According to r2SCAN+rVV10, the Rh-Zn compound Rh₃Zn₅ (Cmmm, #65) has a shear modulus μ of 55 GPa and a Young's modulus of elasticity of 149 GPa.
At the r2SCAN level, RhAsSe (Pca2₁, #29) shows a shear modulus μ of 91 GPa and a Young's modulus of elasticity of 225 GPa.
At the r2SCAN level, HfNi3 (R-3m) shows a shear modulus μ of 92 GPa and a Young's modulus of elasticity of 239 GPa.
At the r2SCAN level, EuPtAlSn (Cmc21) shows a shear modulus μ of 39 GPa and a Young's modulus of elasticity of 99 GPa.
According to PBE, the Ti-Ta-Co compound TiTaCo (Fddd, #70) has a shear modulus μ of 41 GPa and a Young's modulus of elasticity of 114 GPa.
According to r2SCAN, Li6Cd3As4 (R3m) has a shear modulus μ of 33 GPa and a Young's modulus of elasticity of 81 GPa.
At the PBE level, yttrium nickel antimonide (YNiSb) (F4̄3m, #216) shows a shear modulus μ of 56 GPa and a Young's modulus of elasticity of 139 GPa.
According to PBE, D019 WCo₃ (P6₃/mmc, #194) has a shear modulus μ of 146.7 GPa and a Young's modulus of elasticity of 375 GPa.
According to r2SCAN, C15 LuRh2 (Fd-3m) has a shear modulus μ of 74 GPa and a Young's modulus of elasticity of 196 GPa.
At the r2SCAN level, the Rb-Pt-Tl-In compound Rb₃Pt₄Tl₂In (Cmmm, #65) shows a shear modulus μ of 11 GPa and a Young's modulus of elasticity of 30 GPa.
At the r2SCAN level, ScBN₂ (R3̄m, #166) shows a shear modulus μ of 46 GPa and a Young's modulus of elasticity of 125 GPa.
According to r2SCAN, vanadium nickel antimonide (V₆NiSb) (Pm3̄, #200) has a shear modulus μ of 89 GPa and a Young's modulus of elasticity of 231 GPa.
At the r2SCAN level, manganese iron boride (MnFeB) (Fmmm, #69) (ISPIN = 1) shows a shear modulus μ of 189 GPa and a Young's modulus of elasticity of 478 GPa.
At the r2SCAN+rVV10 level, thallium platinum sulfide (Tl₂Pt₃S₄) (P2/m, #10) shows a shear modulus μ of 20 GPa and a Young's modulus of elasticity of 55 GPa.
At the r2SCAN level, sodium bismuth oxide (Na₂BiO₃) (C2, #5) shows a shear modulus μ of 38 GPa and a Young's modulus of elasticity of 95 GPa.
According to r2SCAN, RbClO3 (R3m) has a shear modulus μ of 11 GPa and a Young's modulus of elasticity of 29 GPa.